1. pair of neutral N and Ni atoms in vacuum, lowest state found, referenced to the free atoms: scalar-relativistic MP2 (remark: not checked against measurements) energy relative to the separated atoms at R = 0.125 Å 9503.7 eV, energy relative to the separated atoms at R = 0.15 Å 6877.9 eV, energy relative to the separated atoms at R = 0.2 Å 3897.8 eV, energy relative to the separated atoms at R = 0.25 Å 2401.9 eV, energy relative to the separated atoms at R = 0.3 Å 1588.1 eV, energy relative to the separated atoms at R = 0.35 Å 1106.1 eV